Simulation summary

At the r2SCAN meta-GGA level, Mg₂Ti₂Pt₃ (R3m, rhombohedral) shows a states at the Fermi level of 0.029 per eV per atom.